Calculations on Hf$_2$ZrSnSe$_8$ (No. 121) with PBE yield an electron band mass of 0.69 m0.

Calculations on GeSi2N4 (Pm) with GFN1-xTB (tight binding) yield an electron band mass of 0.88 m0.

With mBJ, we obtain for MgGeN$_2$ (No. 156) an electron band mass of 0.22 m0.

With PBEsol, we obtain for InAlO$_3$ (No. 12) (+4.5% uniaxial strain along [001]) an electron band mass of 0.28 m0.

With r2SCAN, we obtain for marcasite FeS$_2$ (+0.8% uniaxial strain along [001]) (remark: doubtful) an electron band mass of 1.61 m0.

With PBE+D3(BJ), we obtain for Ga$_2$AlBAs$_4$ (No. 6) (+1.5% uniaxial strain along [100]) an electron band mass of 0.20 m0.

Calculations on WMoS$_3$Se (No. 156) (+2% biaxial strain in the (0001) plane) with optB88-vdW yield an electron band mass of 0.43 m0.

With LDA, we obtain for a sheet of ordered Hf$_{0.5}$Zr$_{0.5}$S$_2$ (+1.6% uniaxial strain along a shortest lattice vector) (remark: doubtful) an electron band mass of 0.40 m0.

With LDA, we obtain for Li$_3$SrAlTe$_4$ (No. 215) (-2% biaxial strain in the (001) plane) an electron band mass of 0.31 m0.

With PBE, we obtain for LuBiAl$_2$O$_6$ (No. 155) an electron band mass of 0.41 m0.

With WC, we obtain for K5Cl3Br2 (R-3m) an electron band mass of 0.42 m0.

Calculations on β-Si$_3$N$_4$ (-1.5% biaxial strain in the (10-10) plane) with WC yield an electron band mass of 0.66 m0. When Si3N4 (amorphous) is measured, the electron mass is 0.5 m_e (film, approximate value).

With mBJ, we obtain for ordered MgS$_{0.5}$Se$_{0.5}$ (No. 156) (at 2 GPa) an electron band mass of 0.31 m0.

With PBEsol, we obtain for Sc$_2$AlGaO$_6$ (No. 146) an electron band mass of 2.33 m0.

With PBE, we obtain for GaVC2 (R3m) an electron band mass of 0.59 m0.

With PBEsol, we obtain for NaAgH$_2$O$_2$ (No. 28) (-1.2% biaxial strain in the (010) plane) an electron band mass of 0.64 m0.

Calculations on CuAgAl$_2$Se$_4$ (No. 82) (-1% biaxial strain in the (001) plane) with PBEsol yield an electron band mass of 0.11 m0.

Calculations on Al$_3$GaSb$_2$As$_2$ (No. 35) (+3.6% biaxial strain in the (001) plane) with SCAN yield an electron band mass of 0.12 m0.

Calculations on Sn3S2Se (C2/m) (+2% uniaxial strain along [001]) with rev-vdW-DF2 (remark: doubtful: the gap is so narrow that the bands may be inverted) yield an electron band mass of 0.23 m0.

Calculations on BaZrO3 (Cmcm) (on the lattice of SrZrO3) with PBEsol yield an electron band mass of 0.53 m0.

Calculations on ScAlIn$_2$O$_6$ (No. 146) (+2.4% biaxial strain in the (10-10) plane, other dimensions held) with PBEsol yield an electron band mass of 0.31 m0.

Calculations on Ga$_3$AlP$_2$Sb$_2$ (No. 25) with r²SCAN+D3(BJ) (remark: doubtful) yield an electron band mass of 0.17 m0.

Calculations on MnSbS$_3$ (No. 12) with LDA (remark: doubtful) yield an electron band mass of 0.74 m0.

With PBE, we obtain for CsGeBrCl$_2$ (No. 123) an electron band mass of 0.14 m0.

Calculations on TiZrS4 (P3m1) (-1.5% uniaxial strain along [11-20]) with GLLB-SC (remark: doubtful) yield an electron band mass of 0.88 m0.

With PBEsol, we obtain for Rb2TeCl3I3 (R3m) an electron band mass of 0.44 m0.

With GFN1-xTB (tight binding), we obtain for ordered Ge$_{0.2}$Si$_{0.8}$ (No. 160) (-1.5% biaxial strain in the (0001) plane) an electron band mass of 0.34 m0.

With PBE, we obtain for monoclinic ZrO2 (P21/c) (+0.8% biaxial strain in the (100) plane) an electron band mass of 1.55 m0.

With PBEsol, we obtain for cubic BaSnO$_3$ an electron band mass of 0.16 m0. Experimentally, BaSnO3 (cubic perovskite, Pm-3m) has an electron mass of 0.36 m_e (film, 7.6e+20 carriers per cm³, heavily n-type doped, nonparabolic band).

With PBEsol+SOC, we obtain for GaAl$_3$P$_2$As$_2$ (No. 6) an electron band mass of 0.22 m0.

With PBE, we obtain for ordered Hg$_{0.5}$Zn$_{0.5}$S (No. 186) (+2.25% uniaxial strain along [1-100], other dimensions held) (remark: doubtful: the gap is so narrow that the bands may be inverted) an electron band mass of 0.05 m0.

Calculations on CdSnO$_3$ (No. 155) with r2SCAN yield an electron band mass of 0.19 m0.